Calculated properties

At the r²SCAN level, a Ga atom (bonded to 4 O at 1.81 to 1.92 Å) in amorphous gallium-zinc oxide (5:1 Ga:Zn) (no defects, quench #3) (remark: such values missed their lab check; a learned potential made the glass) shows a ⁷¹Ga quadrupolar coupling constant C_Q of 20.1 MHz and an asymmetry parameter of the nuclear quadrupole interaction of 0.52. According to rev-vdW-DF2, RhF6 adsorbed on Si-terminated RhSi(011) (MnP type, axes b < a < c) carrying 7.6 preadsorbed Cl per nm² (surface cell area 1.58 nm²) (remark: the layer rearranges into a higher form than its reference, and a lower one may exist; an adsorbed state may be short-lived; it may split as it lands) has a total net Bader charge summed over the adsorbate atoms of -1.97 e, a work function change upon adsorption, ΔΦ of 0.91 eV and a wavenumber of the stiffest harmonic adsorbate mode of 627 1/cm. At the PBEsol on r2SCAN geometries level, Sn migration by the vacancy mechanism in ScAl (Pm-3m) (starting from Sn on Sc's site and a vacancy of Sc, whose lowest pair has Sn moved to Al's site) (remark: the same calculation in r2SCAN missed its lab check; the whole cell distorts, so it may depend on the cell's size; may not be converged with the cell's size; an upper bound) shows an activation energy for diffusion with a frozen-in vacancy concentration of 1.00 eV. According to r²SCAN, C on As's site next to Si on B's site in cubic BAs (F-43m) (charge 0, C3v symmetry, local vibrational mode: the 6th highest of 9, mostly of atoms other than the defect's C and Si, in a phonon gap) (remark: its lab check passed, but had no case like this) has a harmonic wavenumber ν̃ of 556 1/cm. At the r2SCAN+rVV10 level, Bi on Mo's site in 2H-MoTe2 (P63/mmc) shows a Bi–Te nearest-neighbour bond length for charge -2 of 2.93 Å and a bismuth displacement from the lattice site in the -2 charge state of 0.34 Å. At the transition-state theory with Eckart tunneling on PBE0-D3(BJ)//ωB97X-D3(BJ) level, the gas-phase protolysis Pt(MeCp)(CH3)F2 + HF → Pt(MeCp)F3 + CH4 (remark: the same calculation in ωB97M-V missed its lab check on rates) shows a log₁₀ of the second-order rate constant (cm³ molecule⁻¹ s⁻¹) in the infinite-pressure limit at 100 °C of -34.4, a log₁₀ of the second-order rate constant (cm³ molecule⁻¹ s⁻¹) in the infinite-pressure limit at 200 °C of -29.9, a log₁₀ of the second-order rate constant (cm³ molecule⁻¹ s⁻¹) in the infinite-pressure limit at 300 °C of -27.0 and a log₁₀ of the second-order rate constant (cm³ molecule⁻¹ s⁻¹) in the infinite-pressure limit at 400 °C of -24.8. According to RPBE on rescaled r2SCAN geometries, a free-standing 0.21 nm thick (110) film of PtAl2 (Fm-3m) (1 atomic layer) (remark: this method missed its lab check on elements' work functions) has a workfunction ϕ of 4.26 eV. At the r2SCAN on r2SCAN+rVV10 geometries level, a Cl atom (in Cl2H2NV; bonded to V; one of 2 alike) of the adsorbed product of the step O-VCl3* + NH3 → O-VCl2(NH2)* + HCl (earlier: VCl4 binds at O-H and loses Cl as HCl) on SiO2(101) (α-cristobalite, single SiOH: 4.9 nm⁻²) (coverage 0.61 × 10¹⁴ cm⁻²) (remark: the product may have lower forms) shows a ground-state partial charge on Cl from Bader analysis of -0.51 e, a Cl Bader charge (core-hole state, incl. hole charge) of 0.12 e, a gain in QTAIM electron population of the adsorbate due to the core hole (exaggerates the charge transfer) of 0.18 and a range (max − min) of Cl 2p3/2 shifts over like atoms in the initial-state approximation of 0.20 eV. At the r2SCAN + T-matrix and Boltzmann transport level, interstitial Ta in 4H-SiC (P63mc) (4H polytype, charge +3, no free-carrier scattering, 1e20 defects/cm³, averaged over directions) (remark: this method missed its lab check on dopants that give free carriers; the defect's scattering is probably a little low) shows a lattice thermal conductivity at 300 K with a boundary scattering length of 20 nm of 19.9 W/(m K), a lattice thermal conductivity at 300 K with a boundary scattering length of 100 nm of 34.5 W/(m K) and a lattice thermal conductivity at 300 K with a boundary scattering length of 1000 nm of 49.1 W/(m K). At the r2SCAN + harmonic transition-state theory level, Br migration by the interstitial mechanism in RuSi (Pm-3m) (on the way Br takes a site of Si and pushes that atom out, under 1 bar each of HBr and H2, as if the solution stayed dilute and no compound formed) (remark: not checked against measurements; the small cell strains the interstitial, raising its energy; the small cell strains the saddle, raising its energy; one saddle of the network is mostly a move of host atoms, with an assumed prefactor; the barrier differs much at the rougher settings that chose the path) shows a log10 permeability in atoms/(m·s) at 100 °C of -153.3, a log10 permeability in atoms/(m·s) at 400 °C of -77.3 and a log10 permeability in atoms/(m·s) at 800 °C of -42.0. At the r²SCAN level, an O atom (bonded to 2 In and 1 Ga; 2.29 Å from the defect) at interstitial H (charge -1; as a hydroxyl; nearest metals Ga at 2.5 Å, Ga at 2.7 Å, In at 2.7 Å, In at 2.7 Å and Zn at 2.8 Å) in amorphous In-Ga-Zn-O (In:Ga:Zn = 1:4:1) (remark: such values missed their lab check; a learned potential made the glass; metals trap two of the electrons, and in HSE06 such forms are almost never as stable as charge +1; includes a lasting rearrangement of the glass) shows a ¹⁷O NMR quadrupolar coupling parameter C_Q of 5.66 MHz and an asymmetry parameter of the nuclear quadrupole interaction of 0.57. According to TASK, O_i near the SiO2/Si0.75Ge0.25(001) interface, Si0.75Ge0.25 strained to Si (1.8 Å into the Si0.75Ge0.25 from interface 1, 2 Si neighbours at charge 0, 2 Si at charge -2) (remark: one site in one model; its rebonding leaves an atom further out short of a bond; the defect moves or rebonds away from this site; its depth differs with its charge; the same calculation in HSE06 missed its lab check) has an effective electron correlation energy, U_eff, of the defect in charge state -1 of -2.62 eV. According to ωB97M-V/SMD//B3LYP-D4 with no outer waters, [Te(C3H3O4)(OH)3] (solvent: water) (seesaw, singlet, ligand bound by 1 carboxyl O, protonated at carboxyl O; ligand, in any protonation state: malonate) has a Te–O(carboxyl) Wiberg bond index of 0.26, a lowest Te–OH WBI of 0.72 and a Te–OH Wiberg bond order (highest value) of 0.81. At the r²SCAN level, an O atom (bonded to 1 In, 1 Ga and 2 Zn; 3.32 Å from the defect) at interstitial H (charge -1; as a hydroxyl; nearest metals Ga at 2.3 Å, Ga at 2.5 Å, Ga at 2.6 Å, Zn at 2.6 Å and In at 2.6 Å) in amorphous In-Ga-Zn-O (In:Ga:Zn = 2:1:2) (remark: not checked against measurements; a learned potential made the glass; metals trap two of the electrons, and in HSE06 such forms are almost never as stable as charge +1; includes a lasting rearrangement of the glass; without the cell's charged background, about 0.2 eV higher per unit of positive charge; with the core hole its sign may differ) shows an initial-state O 1s core-level binding energy shift relative to the O average in the defect-free film of 0.53 eV and an O 1s binding energy shift without final-state effects, relative to the same atom in the absence of the defect of -0.35 eV. According to r²SCAN, In_Al near the a-Al2O3/a-InGa3Zn2O8 interface (0.1 Å into the amorphous InGa3Zn2O8 from interface 1, at a site bonded to 5 O, Fermi level at the VBM of amorphous InGa3Zn2O8, against tetragonal In and fcc Al) (remark: one site in one model; not checked against measurements) has a formation energy of the 0 charge state of 4.69 eV. According to r2SCAN on HSE06 geometries, a substitutional cobalt atom in cubic diamond (C) (charge -1, spin 1, about C3v symmetry, nucleus: C with 4 C at 1.54 to 1.56 Å, 2.94 Å from the atom with the most spin, mean of 3 alike) has an atomic spin population (Voronoi partitioning) of 0.013 electrons. According to B3LYP-D4/C-PCM, the fourth transition state in the aqueous cleavage of the Si-Si bond of SiF3-Si(SiH3)2GeH3 (a cluster model of SiGe) by F⁻ (3 further explicit waters, etchant at 1 mol/L, associative path; at this point: 2 H transfers) has a Si-Si bond distance (bond to the leaving group) of 4.841 Å and an imaginary frequency (absolute value) of 502 1/cm. According to HSE06, a tellurium-on-oxygen substitution in bixbyite In2O3 (total spin moment of 0 μB in the +4 charge state and 1 μB in the +3 charge state) (remark: it has rearranged away from the named sites; one charge is never the lowest (negative U); from an extrapolated curve; such barriers missed their lab check, and real ones can be far lower) has a classical barrier for electron capture at charge state +4 (configuration-coordinate diagram) of 0.06 eV and a nonradiative electron capture barrier in the Marcus approximation, charge state +4 before capture of 0.07 eV. According to harmonic transition-state theory on optB88-vdW//rev-vdW-DF2, the dissociation step *SiH(CH3)3 → *SiH(CH3)2 + *CH3 on Si/Ir(111) with 7.8 Si atoms per nm² already on the surface (surface cell area 1.03 nm²) (remark: the same calculation in rev-vdW-DF2 missed its lab check on clean surfaces' barriers; may be too fast, as any rise to the separated fragments isn't counted) has a log₁₀ of the forward rate constant kf (s⁻¹) at 200 °C of -1.8, a log₁₀ of the forward rate constant kf (s⁻¹) at 300 °C of 0.6, a log₁₀ of the forward rate constant kf (s⁻¹) at 400 °C of 2.3 and a log10 of the reaction probability per gas-surface collision at 300 °C of -10.6. At the ωB97M-V/SMD//B3LYP-D4 with 12 explicit outer waters and a learned potential's vibrations level, the aqueous conversion of [Sn(C2O4)2]²⁻ (pyramidal, with the ion at the apex, singlet, ligand bound by 4 carboxyl O) to [Sn(C2O4)2(H2O)]²⁻ (square pyramidal, singlet, ligand bound by 4 carboxyl O) (balanced by liquid water; ligand, in any protonation state: oxalate) (remark: not checked against measurements; unsure by about 10 kJ/mol) shows a standard Gibbs energy change (ΔG°, 25 °C) of 39.0 kJ/mol. According to PBEsol ΔSCF on r2SCAN+rVV10 geometries, a C atom (bonded to 3 H and Ga; one of 3 alike) of intact adsorbed GaMe3 on pristine (101) facet of anatase TiO2 (coverage 0.86 × 10¹⁴ cm⁻²) (remark: its lab check passed, but had no case like this) has a C 1s binding energy (referenced to the vacuum level of the adsorbate-free surface, calibrated to one measured line) of 288.39 eV. At the B3LYP-D4/C-PCM level, the 2nd intermediate of Ge-O scission in GeO2 wet etching (etchant H3PO4, water solvent, cluster model Ge(OH)3-OGe(OH)3) (6 further explicit waters, etchant at 1 mol/L, associative path; at this point: adduct) shows a Ge-O bond distance (bond to the leaving group) of 2.029 Å. At the rev-vdW-DF2 level, a bilayer of GaSe-type Ga2SSe (S-Ga-Ga-Se from the bottom) on PtSe2 in AbC AccA stacking (stacking sequence read from the bottom up, capital letters denote anions, lattice-matched by strain) (remark: not checked against measurements; sensitive to the choice of valence shells) shows a perpendicular distance between facing atomic planes of neighbouring layers of 3.038 Å. According to HSE06, a substitutional phosphorus atom paired with a substitutional bismuth atom in Ge (at the measured lattice, charge +1, spin 1/2, about Cs symmetry, nucleus: Ge with 4 Ge at 2.43 to 2.44 Å, 3.76 Å from the atom with the most spin, mean of 2 alike) (remark: this charge is never the stable one; rough, as it's sensitive to the k-mesh; the isotropic part lacks core polarization) has an isotropic ⁷³Ge hyperfine constant of -9.97 MHz and a b(⁷³Ge) (hyperfine tensor with A∥ = a + 2b) of -0.27 MHz.